DFT (r2SCAN) gives PdPtTeO6 (P-31c, no. 163) a log moment slope with log volume of 0.14 and a hydrostatic bulk modulus of 134 GPa.

r2SCAN+rVV10 predicts that BaAu2SnSe4 (I222, no. 23) has a gap slope with pressure of -144 meV/GPa, a calculated gap slope with log volume of 4.51 eV, a calculated least direct gap slope with log volume of 4.70 eV and a hydrostatic bulk modulus of 31.3 GPa.

r2SCAN+rVV10 gives BaMgAs2 (Fmm2, no. 42) a colour CIELAB (L*) of 60, a colour CIELAB (a*) of 4, a colour CIELAB (b*) of -6 and a colour CIELAB (C*) of 7.

DFT (r2SCAN) gives Ba2Ti3Nb4O18 (P21/c, no. 14) a hole mass (at 10° from a) of 6.8 m_e, a hole mass (along b) of 20 m_e and a hole mass (at 10° from the normal to the ab plane) of 23 m_e.

r2SCAN+rVV10 gives C10H6N2O4Se2 (P21/c, no. 14) a nearest neighbours (C–H) of 1.09 Å, a nearest neighbours (C–O) of 1.21 Å, a nearest neighbours (C–C) of 1.34 Å, a nearest neighbours (C–N) of 1.38 Å and a nearest neighbours (C–Se) of 1.88 Å.

r2SCAN+rVV10 gives CsK2SbS4 (I-42m, no. 121) a nearest neighbours (Sb–S) of 2.34 Å, a nearest neighbours (K–S) of 3.07 Å and a nearest neighbours (Cs–S) of 3.65 Å.

DFT (r2SCAN) predicts that Sc4HfP5 (Immm, no. 71) has a bulk modulus of 112 GPa.

DFT (r2SCAN) predicts that Zr4Ir (I4/m, no. 87) has a states at Fermi level with spin-orbit coupling of 1.04 per eV per atom and a cohesive energy with spin-orbit coupling of 6.14 eV/atom.